{"formula": "GaN", "case": "Mo_Ga defect, charge +1, spin 1, about C3v symmetry, nucleus: Ga with 4 N at 1.93 to 1.99 Å, 3.17 Å from the atom with the most spin, mean of 3 alike", "xc": "PBEsol on HSE06 geometries", "remark": "the isotropic part lacks core polarization", "isotropic hf interaction constant a of ⁶⁹Ga [MHz]": 63.4, "b(⁶⁹Ga) (axial hf term, A∥ = a + 2b) [MHz]": 2.81}